First-principles data

yttrium orthoniobate (YNbO₄) (space group #65) by PBEsol => effective mass of electrons 0.84 m_0
ordered Ga₀.₈Al₀.₂N (space group #119) by LDA => effective mass of electrons 0.21 m_0
Ge₂Te₅Y₂ (space group #164) by SCAN => effective mass of electrons 0.70 m_0
Pb2WTeO8 (space group I-4) by PBE => effective mass of electrons 1.42 m_0
BiBrO₄Sc₂ (space group #123) by LDA (VWN) => effective mass of electrons 0.85 m_0
O₆Si₂Sn (space group #21) by PBE => effective mass of electrons 0.63 m_0
double perovskite Ba₂NbO₆Sc by PBEsol (remark: doubtful) => effective mass of electrons 0.61 m_0
Cu4HfS4 (space group I-42m) by PBEsol => effective mass of electrons 0.32 m_0
Hf₂O₆PbSn (space group #38), +2% biaxial strain in (010), no Poisson relaxation by LDA => effective mass of electrons 0.36 m_0
Na₂O₃Zn₂ (space group #14), -3.6% biaxial strain in (100), no Poisson relaxation by r2SCAN => effective mass of electrons 0.29 m_0
Mg₄PbSe₅ (space group #44) by vdW-DF2 (remark: doubtful) => effective mass of electrons 0.76 m_0
zinc(II) oxide (ZnO), uniaxial strain ε = +2% along [11̄00] by r2SCAN+D3(BJ)-ATM => effective mass of electrons 0.19 m_0 [expt.: unstrained ZnO (P63mc): electron mass = 0.24 m_e (298 K)]
Mn₂MoO₇Sn (space group #8), +2% (001) biaxial strain by LDA (remark: doubtful) => effective mass of electrons 1.64 m_0
Hf₂O₆Sn (space group #139), at p = 4 GPa by PBE => effective mass of electrons 0.32 m_0
delafossite-type copper tantalum nitride by GLLB-SC (remark: doubtful) => effective mass of electrons 0.49 m_0
β-indium(II) selenide (space group #194), -4.5% (0001) biaxial strain by r2SCAN+D3(BJ)-ATM => effective mass of electrons 0.15 m_0 [expt.: unstrained InSe (phase not stated): electron mass = 0.143 m_e]
KLaO₆Ti₂ (space group #123) by LDA => effective mass of electrons 0.57 m_0
ordered Mg₀.₈Zn₀.₂O (space group #166) by vdW-DF => effective mass of electrons 0.39 m_0
ordered MgSn₀.₅Si₀.₅N₂ (space group #82), +2% biaxial strain in (001), no Poisson relaxation by PBEsol => effective mass of electrons 0.24 m_0
AsTaF8 (space group Cmmm), at 0.5 GPa by PBE+D3(BJ) (remark: doubtful: the result may have an error that comes from the set-up or the analysis) => effective mass of electrons 1.78 m_0
Al₂InO₆Sc (space group #146) by TPSS => effective mass of electrons 0.40 m_0
ordered Ga₀.₅Al₀.₅P₀.₂₅As₀.₇₅ (space group #115), -0.5% (001) biaxial strain by r2SCAN => effective mass of electrons 0.33 m_0
HgMgTe₃Zn (space group #44) by PBEsol => effective mass of electrons 0.07 m_0
GePbSSe (space group #31), shear strain of +4.5% between the [001] and [100] directions by GLLB-SC => effective mass of electrons 0.27 m_0
ordered GaSe₀.₅S₀.₅ (space group #187) by r2SCAN+rVV10 (remark: doubtful) => effective mass of electrons 0.20 m_0
HfZr2SnO8 (space group C222) by PBEsol => effective mass of electrons 0.97 m_0
ordered Hf₀.₅Ti₀.₅GeO₄ (space group #6) by PBEsol (remark: doubtful) => effective mass of electrons 4.83 m_0
AlInS₃ (space group #155) by PBE => effective mass of electrons 0.13 m_0
CCaFKO₃ (space group #187), +2% (0001) biaxial strain by revTPSS => effective mass of electrons 0.60 m_0
BiNbO₆Sr₂ (space group #25), cell parameters taken from Ba₂BiNbO₆ by PBEsol (remark: doubtful) => effective mass of electrons 2.06 m_0
ordered Sc₀.₅In₀.₂₅Al₀.₂₅N (space group #156) by LDA => effective mass of electrons 0.27 m_0
PbFCl-type BaFI, +1.6% strain along the [100] axis, no transverse cell relaxation by PBEsol => effective mass of electrons 0.47 m_0